| compound | symmetry | method | result |
|---|---|---|---|
| Zr6CoCu | I4/mmm | r2SCAN | plasma frequency 3.55 eV; rms Fermi velocity 3.75 ×10⁵ m/s; resistivity times mean free path 15.8 ×10⁻¹⁶ Ω m²; lowest plasma frequency 2.94 eV; highest plasma frequency 3.82 eV; resistivity times mean free path along best axis 13.8 ×10⁻¹⁶ Ω m² |
| Cu5Pt2B | Pbam | r2SCAN | plasma frequency 5.94 eV; rms Fermi velocity 7.14 ×10⁵ m/s; resistivity times mean free path 10.6 ×10⁻¹⁶ Ω m²; lowest plasma frequency 5.39 eV; highest plasma frequency 6.22 eV; resistivity times mean free path along best axis 9.66 ×10⁻¹⁶ Ω m² |
| Zn2Ca3Ba2 | Cmmm | r2SCAN | plasma frequency 3.04 eV; rms Fermi velocity 3.59 ×10⁵ m/s; resistivity times mean free path 20.9 ×10⁻¹⁶ Ω m²; lowest plasma frequency 2.76 eV; highest plasma frequency 3.21 eV; resistivity times mean free path along best axis 17.3 ×10⁻¹⁶ Ω m² |
| Cr2GeS4 | Fd-3m | r2SCAN | plasma frequency 1.88 eV; rms Fermi velocity 2.68 ×10⁵ m/s; resistivity times mean free path 38.4 ×10⁻¹⁶ Ω m²; spin polarisation of current 100 % |
| tetragonal HgO | - | r2SCAN | plasma frequency 2.62 eV; rms Fermi velocity 3.97 ×10⁵ m/s; resistivity times mean free path 36.7 ×10⁻¹⁶ Ω m²; lowest plasma frequency 2.06 eV; highest plasma frequency 2.86 eV; resistivity times mean free path along best axis 27.5 ×10⁻¹⁶ Ω m² |
| Rb6KO4 | P63mc | r2SCAN+rVV10 | plasma frequency 0.42 eV; rms Fermi velocity 0.38 ×10⁵ m/s; resistivity times mean free path 127 ×10⁻¹⁶ Ω m²; lowest plasma frequency 0.31 eV; highest plasma frequency 0.46 eV; resistivity times mean free path along best axis 110 ×10⁻¹⁶ Ω m² |
| GaNiS2 | R3m | r2SCAN | plasma frequency 3.19 eV; rms Fermi velocity 4.12 ×10⁵ m/s; resistivity times mean free path 20.2 ×10⁻¹⁶ Ω m²; lowest plasma frequency 1.91 eV; highest plasma frequency 3.67 eV; resistivity times mean free path along best axis 15.3 ×10⁻¹⁶ Ω m² |
| In2PdBaSi | I4mm | r2SCAN | plasma frequency 4.94 eV; rms Fermi velocity 7.29 ×10⁵ m/s; resistivity times mean free path 15.0 ×10⁻¹⁶ Ω m²; lowest plasma frequency 4.62 eV; highest plasma frequency 5.10 eV; resistivity times mean free path along best axis 13.9 ×10⁻¹⁶ Ω m² |
| Ga3Ag2Y2 | Cmcm | r2SCAN | plasma frequency 3.39 eV; rms Fermi velocity 3.70 ×10⁵ m/s; resistivity times mean free path 17.9 ×10⁻¹⁶ Ω m²; lowest plasma frequency 2.77 eV; highest plasma frequency 4.34 eV; resistivity times mean free path along best axis 11.6 ×10⁻¹⁶ Ω m² |
| AuAg4Pd7 | P-1 | r2SCAN | plasma frequency 3.57 eV; rms Fermi velocity 3.37 ×10⁵ m/s; resistivity times mean free path 16.1 ×10⁻¹⁶ Ω m²; lowest plasma frequency 3.15 eV; highest plasma frequency 4.06 eV; resistivity times mean free path along best axis 14.3 ×10⁻¹⁶ Ω m² |
| PtNi2Si | I4/mcm | r2SCAN | plasma frequency 2.55 eV; rms Fermi velocity 3.40 ×10⁵ m/s; resistivity times mean free path 27.3 ×10⁻¹⁶ Ω m²; lowest plasma frequency 2.03 eV; highest plasma frequency 2.77 eV; resistivity times mean free path along best axis 24.1 ×10⁻¹⁶ Ω m² |
| PuCe2O4Te | P4/mmm | r2SCAN+U | plasma frequency 0.42 eV; rms Fermi velocity 0.71 ×10⁵ m/s; resistivity times mean free path 230 ×10⁻¹⁶ Ω m²; lowest plasma frequency 0.32 eV; highest plasma frequency 0.57 eV; resistivity times mean free path along best axis 140 ×10⁻¹⁶ Ω m² |
| Sr3Pd2Cu | Pnma | r2SCAN | plasma frequency 2.11 eV; rms Fermi velocity 3.00 ×10⁵ m/s; resistivity times mean free path 35.8 ×10⁻¹⁶ Ω m²; lowest plasma frequency 2.05 eV; highest plasma frequency 2.20 eV; resistivity times mean free path along best axis 32.7 ×10⁻¹⁶ Ω m² |
| Ti3CrS6 | R-3 | r2SCAN | plasma frequency 2.14 eV; rms Fermi velocity 2.81 ×10⁵ m/s; resistivity times mean free path 31.4 ×10⁻¹⁶ Ω m²; lowest plasma frequency 1.10 eV; highest plasma frequency 2.51 eV; resistivity times mean free path along best axis 23.4 ×10⁻¹⁶ Ω m² |
| Tl2PdRhLi4 | P-4m2 | r2SCAN | plasma frequency 5.54 eV; rms Fermi velocity 6.93 ×10⁵ m/s; resistivity times mean free path 11.8 ×10⁻¹⁶ Ω m²; lowest plasma frequency 5.12 eV; highest plasma frequency 5.73 eV; resistivity times mean free path along best axis 11.0 ×10⁻¹⁶ Ω m² |
| Ga2Ag9Sr3 | Immm | r2SCAN | plasma frequency 4.17 eV; rms Fermi velocity 6.15 ×10⁵ m/s; resistivity times mean free path 18.7 ×10⁻¹⁶ Ω m²; lowest plasma frequency 3.42 eV; highest plasma frequency 5.09 eV; resistivity times mean free path along best axis 12.8 ×10⁻¹⁶ Ω m² |
| ZnAgZr4 | P4/mmm | r2SCAN | plasma frequency 3.27 eV; rms Fermi velocity 3.21 ×10⁵ m/s; resistivity times mean free path 16.1 ×10⁻¹⁶ Ω m²; lowest plasma frequency 2.79 eV; highest plasma frequency 3.48 eV; resistivity times mean free path along best axis 14.3 ×10⁻¹⁶ Ω m² |
| V3Zr2Ge4 | P21/c | r2SCAN | plasma frequency 2.57 eV; rms Fermi velocity 2.85 ×10⁵ m/s; resistivity times mean free path 22.3 ×10⁻¹⁶ Ω m²; lowest plasma frequency 2.53 eV; highest plasma frequency 2.62 eV; resistivity times mean free path along best axis 21.7 ×10⁻¹⁶ Ω m² |
| Sc5NiCu4 | P4/mmm | r2SCAN | plasma frequency 4.97 eV; rms Fermi velocity 5.02 ×10⁵ m/s; resistivity times mean free path 10.4 ×10⁻¹⁶ Ω m²; lowest plasma frequency 4.18 eV; highest plasma frequency 5.32 eV; resistivity times mean free path along best axis 9.09 ×10⁻¹⁶ Ω m² |
| Pd14ScY | P4/mmm | r2SCAN | plasma frequency 3.85 eV; rms Fermi velocity 3.33 ×10⁵ m/s; resistivity times mean free path 13.2 ×10⁻¹⁶ Ω m²; lowest plasma frequency 3.28 eV; highest plasma frequency 4.11 eV; resistivity times mean free path along best axis 12.1 ×10⁻¹⁶ Ω m² |
| Ga3Pd2Sc3 | P-62m | r2SCAN | plasma frequency 4.02 eV; rms Fermi velocity 4.48 ×10⁵ m/s; resistivity times mean free path 14.9 ×10⁻¹⁶ Ω m²; lowest plasma frequency 2.83 eV; highest plasma frequency 5.70 eV; resistivity times mean free path along best axis 7.98 ×10⁻¹⁶ Ω m² |
| Na3SrB2O6 | P-3m1 | r2SCAN | plasma frequency 1.22 eV; rms Fermi velocity 1.49 ×10⁵ m/s; resistivity times mean free path 51.1 ×10⁻¹⁶ Ω m²; lowest plasma frequency 0.24 eV; highest plasma frequency 1.49 eV; resistivity times mean free path along best axis 34.5 ×10⁻¹⁶ Ω m² |
| Sn2ScLa3 | Immm | r2SCAN | plasma frequency 2.03 eV; rms Fermi velocity 2.65 ×10⁵ m/s; resistivity times mean free path 34.5 ×10⁻¹⁶ Ω m²; lowest plasma frequency 1.66 eV; highest plasma frequency 2.49 eV; resistivity times mean free path along best axis 25.1 ×10⁻¹⁶ Ω m² |
| Pd3CaP | P4/nmm | r2SCAN | plasma frequency 3.48 eV; rms Fermi velocity 4.27 ×10⁵ m/s; resistivity times mean free path 18.9 ×10⁻¹⁶ Ω m²; lowest plasma frequency 3.39 eV; highest plasma frequency 3.66 eV; resistivity times mean free path along best axis 15.4 ×10⁻¹⁶ Ω m² |